DFT results

tetragonal La5AgIn4 (1 1 0) (P4/mmm, no. 123), t_film = 10.4 Å
functional: DFT-HSE06
vacuum work function: 2.9 eV

rock-salt KBr (Fm-3m), Na substituting for K, 1 in 16
functional: DFT-r2SCAN
computed largest eigenvalue gap in the neighborhood of the Fermi level: 5.031 eV
computed energy separation between the highest filled and lowest empty states: 5.031 eV
observed: undoped KBr (Fm-3m): band gap 7.4 eV